Calculated properties

A pair made of substitutional aluminum on the zirconium site and substitutional carbon on the oxygen site in ordered Hf0.5Zr0.5O2 (space group Pc) (orthorhombic (polar), (001) planes occupied alternately by Hf and Zr, defect charge +3, O site with CN = 3, C1 local symmetry) was studied in HSE06 at r2SCAN's lattice, where its ⟨d(C–O)⟩ over 2 O neighbors of the defect C equals 1.290 Å and its ⟨d(Al–O)⟩ over 3 O neighbors of the defect Al equals 1.831 Å.